Calculated properties

crystal, system, method, remark, valence band maximum of the slab's upper half relative to vacuum [eV], LUMO level of the upper half of the slab relative to vacuum [eV]
"a rearranged form of α-cristobalite SiO2(101) with NH2, after replacing 3.7 NH2 per nm² by F", 1.63 nm² cell, r2SCAN+rVV10, "the surface is metastable, as it has a lower form", -7.21, -1.71
"hydroxylated α-Al2O3(1-102), with 4.1 terminal OH and 4.1 bridging OH per nm², after adsorbing 3.3 HF per nm²", 1.22 nm² cell, r2SCAN+rVV10, the starting surface has a lower form, -6.65, -1.10
bare TiO2-terminated tetragonal SrTiO3(001) after adsorption of 5.0 HCl per nm², 1.21 nm² cell, r2SCAN+rVV10, "a rebuilt layer, which a real surface needn't reach", -7.66, -5.25
AlN(0001) (0.75 ML OH and 0.25 ML H2O filling the Al top sites) + 2.0 HF adsorbed per nm², 1.00 nm² cell, HSE06//r2SCAN+rVV10, "a rebuilt layer, which a real surface needn't reach; the polar slab has an unscreened field; the starting surface has a lower form", -8.37, -2.44
initially bare 4H-SiC(11-20) slab + 22.4 H nm⁻², 1.07 nm² cell, HSE06//r2SCAN+rVV10, "a rebuilt layer, which a real surface needn't reach; r2SCAN+rVV10 missed its lab check on level shifts", -6.06, -2.05
"(10-10) surface of GaN, capped with one NH2 per top-layer Ga and one H per top-layer N, in which 6.1 NH2 per nm² have been replaced by Br", 0.99 nm² cell, HSE06//r2SCAN+rVV10, -, -6.76, -4.28
a-Si3N4 with F and NH (rearranged) plus 6.9 adsorbed HF per nm², 1.16 nm² cell, HSE06//r2SCAN+rVV10, "a rebuilt layer, which a real surface needn't reach; one patch of a glass that a learned potential made", -7.19, -1.22
clean (110) surface of rutile-phase GeO2 following HCl adsorption to a coverage of 0.9 molecules/nm², 1.07 nm² cell, HSE06//r2SCAN+rVV10, sensitive to the slab's thickness, -9.06, -5.47
"bare ZrO2(001) (monoclinic, rearranged, 5.6 O replaced per nm², 2 Cl added per O removed)", 1.07 nm² cell, r2SCAN+rVV10, "a rebuilt layer, which a real surface needn't reach", -8.05, -4.48
"bare GaAs(110) following fluorine adsorption, 13.3 × 10¹⁴ cm⁻² F added", 1.35 nm² cell, HSE06//r2SCAN+rVV10, "a rebuilt layer, which a real surface needn't reach; r2SCAN+rVV10 missed its lab check on level shifts", -7.33, -5.63
"initially bare α-MoO3(010), after replacing 7.0 O per nm² by S", 1.29 nm² cell, r2SCAN+rVV10, the slab may be too thin, -7.23, -5.24
"initially bare monoclinic WO3(001), after replacing 3.7 O per nm² by S", 1.08 nm² cell, r2SCAN+rVV10, -, -7.33, -6.08
"(0001) surface of hexagonal La2O3, initially bare, after adsorbing 7.5 HBr per square nanometre", 1.20 nm² cell, r2SCAN+rVV10, "a rebuilt layer, which a real surface needn't reach", -7.03, -2.58
5.9 HBr nm⁻² on initially bare Si(111) with the (2×2) adatom–rest-atom reconstruction, 1.53 nm² cell, HSE06//r2SCAN+rVV10, "a rebuilt layer, which a real surface needn't reach; r2SCAN+rVV10 missed its lab check on level shifts", -5.87, -4.19
"Ge(111):H with one H on every top-layer Ge atom, plus 1.6 adsorbed H per nm²", 1.25 nm² cell, HSE06//r2SCAN+rVV10, "a rebuilt layer, which a real surface needn't reach; r2SCAN+rVV10 missed its lab check on level shifts", -4.86, -3.62